Calculated properties

When the interface between amorphous Al0.6Y0.4O1.29N0.14 and gallium nitride is calculated with DFT (r2SCAN) (remark: a learned potential made the glass), the volumetric mass density of the gate dielectric is 3.840 g/cm³ and the insulator ε∞ is 3.272.
We ran DFT (r2SCAN) on the interface between amorphous Ba2Y2O5 and indium phosphide (remark: a learned potential made the glass; this method failed its lab check) and found that its volumetric mass density of the gate dielectric is 4.916 g/cm³ and its insulator ε∞ is 3.530.